First-principles data

The band of the rock of CH2 bonded to C and Si (mixed with the rock of CH3 bonded to C; rock of CH2 bonded to two C; one mode per cell) at the reacting site after the step O-H* + Si(nPr)Cl3 → O-Si(nPr)Cl2* + HCl on α-cristobalite SiO₂(101) surface with 4.9 single silanol groups per nm² (A_cell = 1.6 nm²) was studied in r²SCAN+rVV10 (remark: not checked against measurements; the product may have lower forms), where its IR band intensity per simulation cell (electric field along the surface normal) equals 2.4 km/mol. The band of the C-C stretch of CH bonded to two C and Ru (mixed with the bend of CH bonded to two C and Ru; C-C stretch of CH2 bonded to two C; the highest in wavenumber of 3 such; one mode per cell) at the reacting site after the step Si-H* + Ru(EtCp)(dmpd) → Si-Ru(EtCp)* + Hdmpd (dmpd = 2,4-dimethylpentadienyl) on H-terminated Si(100)-(2×1) (one H per dimer atom) (A_cell = 1.2 nm²) was studied in rev-vdW-DF2 (remark: not checked against measurements; the product may have lower forms), where its IR band intensity per simulation cell (electric field along the surface normal) equals 0.4 km/mol.